Simulation summary

Compound, Space group, Functional, Mean atomic volume [Å³ per atom]
BAsO3, Pc, r2SCAN meta-GGA, 14.4